First-principles data

LiF(100)/SnF<sub>4</sub>(001) heterojunction, coincidence cell 2 | r2SCAN+rVV10 with HSE06 band edges | band offset VBM(film) − VBM(substrate): 3.13 eV | band offset CBM(film) − CBM(substrate): 9.44 eV
Fm-3m NaBr(100) on Fd-3m ZnAl2O4(100) | r2SCAN+rVV10 with HSE06 band edges | band offset VBM(film) − VBM(substrate): 0.918 eV | band offset CBM(film) − CBM(substrate): 0.216 eV
InSb(110)/ZrSe<sub>2</sub>(0001) heterojunction | r2SCAN+rVV10 with HSE06 band edges | band offset VBM(film) − VBM(substrate): 0.783 eV | band offset CBM(film) − CBM(substrate): 0.0263 eV
AlSb(110)/CaTiO<sub>3</sub>(001) heterojunction, coincidence cell 2 | r2SCAN+rVV10 with HSE06 band edges | band offset VBM(film) − VBM(substrate): 3.62 eV | band offset CBM(film) − CBM(substrate): 1.25 eV
CaCN<sub>2</sub>(01-12)/MoSe<sub>2</sub>(0001) heterojunction | r2SCAN+rVV10 with HSE06 band edges | band offset VBM(film) − VBM(substrate): -0.261 eV | band offset CBM(film) − CBM(substrate): 3.19 eV
ZrGeO<sub>4</sub>(001)/BAs(110) heterojunction, coincidence cell 2 | r2SCAN+rVV10 with HSE06 band edges | band offset VBM(film) − VBM(substrate): -3.83 eV | band offset CBM(film) − CBM(substrate): 0.235 eV
SnO<sub>2</sub>(110)/Ca<sub>4</sub>Sb<sub>2</sub>O(001) heterojunction | r2SCAN+rVV10 with HSE06 band edges | band offset VBM(film) − VBM(substrate): -3.50 eV | band offset CBM(film) − CBM(substrate): -2.01 eV
Fm-3m Cs2SnCl6(111) on R-3m Sb2Te2Se(0001) | r2SCAN+rVV10 with HSE06 band edges | band offset VBM(film) − VBM(substrate): -3.15 eV | band offset CBM(film) − CBM(substrate): 0.558 eV
MgS(100)/Si(100) heterojunction | r2SCAN+rVV10 with HSE06 band edges | band offset VBM(film) − VBM(substrate): -2.30 eV | band offset CBM(film) − CBM(substrate): 0.422 eV
SrS(100)/KMnF<sub>3</sub>(100) heterojunction | r2SCAN+rVV10 with HSE06 band edges | band offset VBM(film) − VBM(substrate): 1.34 eV | band offset CBM(film) − CBM(substrate): -0.324 eV
6H SiC(0001)B/Cu<sub>2</sub>O(111) heterojunction | r2SCAN+rVV10 with HSE06 band edges | band offset VBM(film) − VBM(substrate): 0.152 eV | band offset CBM(film) − CBM(substrate): 1.11 eV
Sr<sub>3</sub>P<sub>2</sub>O<sub>8</sub>(01-12)/GaSb(110) heterojunction | r2SCAN+rVV10 with HSE06 band edges | band offset VBM(film) − VBM(substrate): -3.37 eV | band offset CBM(film) − CBM(substrate): 3.55 eV
C2/c SrSiO3(10-1) on R-3m GeSb2Te4(0001) | r2SCAN+rVV10 with HSE06 band edges | band offset VBM(film) − VBM(substrate): -3.52 eV | band offset CBM(film) − CBM(substrate): 2.71 eV
AgInS<sub>2</sub>(101)/HfSe<sub>3</sub>(10-1) heterojunction | r2SCAN+rVV10 with HSE06 band edges | band offset VBM(film) − VBM(substrate): -0.882 eV | band offset CBM(film) − CBM(substrate): -0.255 eV
Fd-3m CoAl2O4(110) on Pnma YScO3(001) | r2SCAN+rVV10 with HSE06 band edges | band offset VBM(film) − VBM(substrate): 1.19 eV | band offset CBM(film) − CBM(substrate): -0.0204 eV
LiNbO<sub>2</sub>(0001)/WSe<sub>2</sub>(0001) heterojunction | r2SCAN+rVV10 with HSE06 band edges | band offset VBM(film) − VBM(substrate): 1.06 eV | band offset CBM(film) − CBM(substrate): 2.00 eV
Na<sub>3</sub>OCl(100)/tetragonal BaTiO<sub>3</sub>(100) heterojunction | r2SCAN+rVV10 with HSE06 band edges | band offset VBM(film) − VBM(substrate): -0.460 eV | band offset CBM(film) − CBM(substrate): -0.0836 eV
Fm-3m CaF2(111) on R3m InSe(0001), fit 2 | r2SCAN+rVV10 with HSE06 band edges | band offset VBM(film) − VBM(substrate): -3.80 eV | band offset CBM(film) − CBM(substrate): 4.57 eV
InGaAs<sub>2</sub>(112) [zincblende (110)]/SrSnO<sub>3</sub>(001) heterojunction, coincidence cell 2 | r2SCAN+rVV10 with HSE06 band edges | band offset VBM(film) − VBM(substrate): 3.55 eV | band offset CBM(film) − CBM(substrate): 0.540 eV
P21/c La2SiO5(010) on P-3c1 Mg4Ta2O9(0001) | r2SCAN+rVV10 with HSE06 band edges | band offset VBM(film) − VBM(substrate): 0.284 eV | band offset CBM(film) − CBM(substrate): 0.638 eV
P21/c ZrO2(111) on P4/nmm PrOI(001) | r2SCAN+rVV10 with HSE06 band edges (remark: 4f levels left out) | band offset VBM(film) − VBM(substrate): -0.739 eV | band offset CBM(film) − CBM(substrate): 0.142 eV
F-43m ZnTe(110) on F-43m ScNiSb(110) | r2SCAN+rVV10 with HSE06 band edges | band offset VBM(film) − VBM(substrate): -1.35 eV | band offset CBM(film) − CBM(substrate): 0.319 eV
KBr(100)/NaF(100) heterojunction | r2SCAN+rVV10 with HSE06 band edges | band offset VBM(film) − VBM(substrate): 2.03 eV | band offset CBM(film) − CBM(substrate): -1.29 eV
orthorhombic SrZrO<sub>3</sub>(010)/Sr<sub>3</sub>Sn<sub>2</sub>O<sub>7</sub>(100) heterojunction | r2SCAN+rVV10 with HSE06 band edges | band offset VBM(film) − VBM(substrate): 0.0198 eV | band offset CBM(film) − CBM(substrate): 1.19 eV